Computed values

amorphous SiO2 with 4.1 OH per nm², band of the O-H stretch of weakly hydrogen-bonded OH bonded to Si (one mode per cell) at the reacting site before the step O-H* + O-HfI3* → (O)2HfI2* + HI (earlier: HfI4 binds at O-H and loses I as HI), 1.5 nm² cell
functional: r2SCAN+rVV10
remark: such values missed their lab check in r2SCAN+rVV10; one small patch, and a learned potential made the glass; rough for a hydrogen-bonded group
0→1 transition wavenumber (Morse oscillator estimate): 3440 cm⁻¹

amorphous InGaZnO4 surface with 6.9 OH groups per nm², band of the O-H stretch of weakly hydrogen-bonded OH bonded to two Zn (one mode per cell) at the reacting site after the step O-H* + SiH3(NiPr2) → O-SiH3* + HNiPr2, cell area 1.2 nm²
functional: r2SCAN+rVV10
remark: such values missed their lab check in r2SCAN+rVV10; one small patch, and a learned potential made the glass; the product may have lower forms; rough for a hydrogen-bonded group
0→1 transition wavenumber (Morse oscillator estimate): 3497 cm⁻¹